Simulation summary

compound; symmetry; system; method; result
ReSnTeS2Se; Cm; +3% biaxial strain in the (010) plane; HSE06 hybrid DFT; theoretical band gap E_g 0.0 eV
NiAuIn; Imma; -0.8% uniaxial strain along [010]; r2SCAN meta-GGA; atomic volume 18 Å³ per atom
Ti5Zn3; Cmmm; -; r2SCAN meta-GGA; average DOS within approximately ±0.2 eV of the Fermi level 0.890 states/eV per atom
Sb8O8Te3S; P4/mmm; -; DFT (PBEsol); atomic volume 18 Å³ per atom